Computed values

wurtzite aluminium nitride, molybdenum replacing aluminum (MoAl), q = +1, S = 2/2, n$_{def}$ = 1×10²⁰ cm⁻³, without phonon–carrier scattering, orientational average by PBEsol (partly with r²SCAN force constants) + T-matrix and Boltzmann transport (remark: the same calculation in r2SCAN missed its lab check on dopants that give free carriers; leaves out scattering by the defect's spin or reorientation) -> κ$_{lat}$ at room temperature with the defects modeled as pure mass disorder 144 W m⁻¹ K⁻¹
4H-carborundum, tungsten replacing silicon (WSi), 4H structure, k site of the Si sublattice, charge state 0, 2S = 2, n$_{def}$ = 1e20 cm⁻³ by PBEsol (partly with r²SCAN force constants) + T-matrix and Boltzmann transport (remark: the same calculation in r2SCAN missed its lab check; leaves out scattering by the defect's spin or reorientation; from a small supercell, whose images affect the defect strongly) -> κ$_{lat}$ perpendicular to c at room temperature 131 W m⁻¹ K⁻¹, lattice thermal conductivity along the c axis at room temperature 113 W m⁻¹ K⁻¹
cubic diamond (carbon), yttrium substitutional (YC), charge state q = 0, spin S = 1/2 by PBEsol (partly with r²SCAN force constants) + T-matrix and Boltzmann transport (remark: the same calculation in r2SCAN missed its lab check; leaves out scattering by the defect's spin or reorientation; rough, as it's largely extrapolated to long waves; from a small supercell, whose images affect the defect strongly; rough, as an atom is too loosely held to be harmonic; rough, as its distortion may be an artifact of one k-point) -> κ$_{lat}$(300 K) at a defect concentration of 1×10²¹ cm⁻³ 56.0 W m⁻¹ K⁻¹
alpha-aluminium oxide, nickel at an interstitial site ($\mathrm{Ni_{i}}$), 1 × 10^20 defects per cm^3, each with charge +2 and 2 unpaired electrons, no phonon scattering by free carriers by r²SCAN + T-matrix and Boltzmann transport (remark: this method missed its lab check on dopants that give free carriers; the defect's scattering is probably a little low; leaves out scattering by the defect's spin or reorientation) -> κ$_{lat}$ perpendicular to c at room temperature 30.1 W m⁻¹ K⁻¹, lattice thermal conductivity along the c axis at room temperature 31.4 W m⁻¹ K⁻¹
ZB indium monophosphide, tellurium replacing phosphorus (TeP), charge state +1, free-carrier scattering neglected, defect concentration 1 × 10²⁰ cm⁻³ by r²SCAN + T-matrix and Boltzmann transport (remark: this method missed its lab check on dopants that give free carriers; the defect's scattering is probably a little low) -> lattice contribution to thermal conductivity at room temperature including boundary scattering with L$_b$ = 20 nm 3.92 W m⁻¹ K⁻¹, lattice contribution to thermal conductivity at room temperature including boundary scattering with L$_b$ = 100 nm 8.59 W m⁻¹ K⁻¹, lattice contribution to thermal conductivity at room temperature including boundary scattering with L$_b$ = 1000 nm 15.9 W m⁻¹ K⁻¹
beta-trisilicon tetranitride (No. 176), iron replacing silicon (FeSi), q = -2, S = 4/2, n$_{def}$ = 1×10²⁰ cm⁻³, without phonon–carrier scattering, orientational average by PBEsol (partly with r²SCAN force constants) + T-matrix and Boltzmann transport (remark: the same calculation in r2SCAN missed its lab check on dopants that give free carriers; the defect's scattering is probably a little low; leaves out scattering by the defect's spin or reorientation; may not be converged in the phonon mesh; this method makes the pure crystal's conductivity far too high; sensitive to a small gap between the defect's levels) -> lattice contribution to thermal conductivity at room temperature including boundary scattering with L$_b$ = 20 nm 15.1 W m⁻¹ K⁻¹, lattice contribution to thermal conductivity at room temperature including boundary scattering with L$_b$ = 100 nm 25.3 W m⁻¹ K⁻¹, lattice contribution to thermal conductivity at room temperature including boundary scattering with L$_b$ = 1000 nm 38.4 W m⁻¹ K⁻¹
MgO (magnesium monoxide) (No. 225), erbium replacing magnesium (ErMg), charge state +1, free-carrier scattering neglected by PBEsol (partly with r²SCAN force constants) + T-matrix and Boltzmann transport (remark: the same calculation in r2SCAN missed its lab check on dopants that give free carriers; the defect's scattering is probably a little low) -> κ$_{lat}$(300 K) at a defect concentration of 1×10¹⁷ cm⁻³ 54.2 W m⁻¹ K⁻¹, k$_L$ (300 K, defect conc. 1e18 cm⁻³) 53.8 W m⁻¹ K⁻¹, lattice thermal conductivity κ$_l$ (300 K, 1e19 defects/cm³) 50.7 W m⁻¹ K⁻¹, 300 K lattice thermal conductivity at a defect density of 1E20 cm-3 36.6 W m⁻¹ K⁻¹, κ$_{lat}$(300 K) at a defect concentration of 1×10²¹ cm⁻³ 14.0 W m⁻¹ K⁻¹
β-gallia (No. 12), arsenic replacing gallium (AsGa), octahedrally coordinated Ga site, q = +2, without phonon-carrier scattering, orientation-averaged by PBEsol (partly with r²SCAN force constants) + T-matrix and Boltzmann transport (remark: the same calculation in r2SCAN missed its lab check on dopants that give free carriers; the defect's scattering is probably a little low) -> κ$_{lat}$(300 K) at a defect concentration of 1×10¹⁷ cm⁻³ 17.0 W m⁻¹ K⁻¹, k$_L$ (300 K, defect conc. 1e18 cm⁻³) 17.0 W m⁻¹ K⁻¹, lattice thermal conductivity κ$_l$ (300 K, 1e19 defects/cm³) 16.8 W m⁻¹ K⁻¹, 300 K lattice thermal conductivity at a defect density of 1E20 cm-3 15.7 W m⁻¹ K⁻¹, κ$_{lat}$(300 K) at a defect concentration of 1×10²¹ cm⁻³ 11.0 W m⁻¹ K⁻¹
bixbyite indium sesquioxide, nickel replacing indium (NiIn), S$_6$ site of the In sublattice, net charge +1, 1x10^20 defects per cm^3, ignoring scattering by free electrons and holes by PBEsol (partly with r²SCAN force constants) + T-matrix and Boltzmann transport (remark: the same calculation in r2SCAN missed its lab check on dopants that give free carriers; the defect's scattering is probably a little low; the change in the bonds probably reaches beyond the atoms calculated) -> κ$_{lat}$ at room temperature with the defect modeled as a pure force-constant perturbation 12.0 W m⁻¹ K⁻¹
zinc blende gallium monoarsenide (No. 216), zirconium replacing gallium (ZrGa), charge state +1, free-carrier scattering neglected, defect concentration 1 × 10²⁰ cm⁻³ by HSE06 (partly with r²SCAN force constants) + T-matrix and Boltzmann transport (remark: the same calculation in r2SCAN missed its lab check on dopants that give free carriers; the defect's scattering is probably a little low; from a small supercell, whose images affect the defect strongly) -> lattice contribution to thermal conductivity at room temperature including boundary scattering with L$_b$ = 20 nm 5.60 W m⁻¹ K⁻¹, lattice contribution to thermal conductivity at room temperature including boundary scattering with L$_b$ = 100 nm 10.7 W m⁻¹ K⁻¹, lattice contribution to thermal conductivity at room temperature including boundary scattering with L$_b$ = 1000 nm 17.8 W m⁻¹ K⁻¹
rutile tin(IV) oxide, zinc replacing tin (ZnSn), charge state -2, free-carrier scattering neglected, defect concentration 1 × 10²⁰ cm⁻³ by r²SCAN + T-matrix and Boltzmann transport (remark: this method missed its lab check on dopants that give free carriers; the defect's scattering is probably a little low; the change in the bonds probably reaches beyond the atoms calculated) -> κ$_{lat}$ perpendicular to c at room temperature 34.4 W m⁻¹ K⁻¹, lattice thermal conductivity along the c axis at room temperature 48.9 W m⁻¹ K⁻¹
BN (boron nitride) (No. 216), phosphorus replacing boron (PB), q = +1, 1 unpaired spin, defect density 1e20 cm⁻³, without phonon-carrier scattering by r²SCAN + T-matrix and Boltzmann transport (remark: this method missed its lab check on dopants that give free carriers; leaves out scattering by the defect's spin or reorientation) -> κ$_{lat}$ at room temperature with the defects modeled as pure mass disorder 488 W m⁻¹ K⁻¹
wurtzite InN (P63mc), Sb on In's site, charge +2, no free-carrier scattering, averaged over directions by HSE06 (partly with r²SCAN force constants) + T-matrix and Boltzmann transport (remark: the same calculation in r2SCAN missed its lab check on dopants that give free carriers; the defect's scattering is probably a little low) -> κ$_{lat}$(300 K) at a defect concentration of 1×10¹⁷ cm⁻³ 132 W m⁻¹ K⁻¹, k$_L$ (300 K, defect conc. 1e18 cm⁻³) 131 W m⁻¹ K⁻¹, lattice thermal conductivity κ$_l$ (300 K, 1e19 defects/cm³) 122 W m⁻¹ K⁻¹, 300 K lattice thermal conductivity at a defect density of 1E20 cm-3 86.2 W m⁻¹ K⁻¹, κ$_{lat}$(300 K) at a defect concentration of 1×10²¹ cm⁻³ 40.3 W m⁻¹ K⁻¹
diamond cubic Si (Fd-3m), N on Si's site, neutral, 1 unpaired electron, N relaxed off the site, 1e20 defects/cm³ by r²SCAN + T-matrix and Boltzmann transport (remark: this method missed its lab check; leaves out scattering by the defect's spin or reorientation) -> lattice contribution to thermal conductivity at room temperature including boundary scattering with L$_b$ = 20 nm 13.0 W m⁻¹ K⁻¹, lattice contribution to thermal conductivity at room temperature including boundary scattering with L$_b$ = 100 nm 24.9 W m⁻¹ K⁻¹, lattice contribution to thermal conductivity at room temperature including boundary scattering with L$_b$ = 1000 nm 42.8 W m⁻¹ K⁻¹
ZnInGaO$_4$ (IGZO) (No. 160), zirconium replacing zinc (ZrZn), ordered structure, charge state +2, phonon-carrier scattering neglected, directionally averaged by r²SCAN + T-matrix and Boltzmann transport (remark: this method missed its lab check on dopants that give free carriers; the defect's scattering is probably a little low; the real, disordered material conducts heat much less well) -> κ$_{lat}$(300 K) at a defect concentration of 1×10¹⁷ cm⁻³ 24.8 W m⁻¹ K⁻¹, k$_L$ (300 K, defect conc. 1e18 cm⁻³) 24.7 W m⁻¹ K⁻¹, lattice thermal conductivity κ$_l$ (300 K, 1e19 defects/cm³) 24.4 W m⁻¹ K⁻¹, 300 K lattice thermal conductivity at a defect density of 1E20 cm-3 21.9 W m⁻¹ K⁻¹, κ$_{lat}$(300 K) at a defect concentration of 1×10²¹ cm⁻³ 14.1 W m⁻¹ K⁻¹
zinc blende boron monophosphide (No. 216), chromium at an interstitial site ($\mathrm{Cr_{i}}$), defect conc. 1E20/cm³, charge 0 by PBEsol (partly with r²SCAN force constants) + T-matrix and Boltzmann transport (remark: the same calculation in r2SCAN missed its lab check; from a small supercell, whose images affect the defect strongly) -> lattice contribution to thermal conductivity at room temperature including boundary scattering with L$_b$ = 20 nm 23.0 W m⁻¹ K⁻¹, lattice contribution to thermal conductivity at room temperature including boundary scattering with L$_b$ = 100 nm 48.0 W m⁻¹ K⁻¹, lattice contribution to thermal conductivity at room temperature including boundary scattering with L$_b$ = 1000 nm 93.2 W m⁻¹ K⁻¹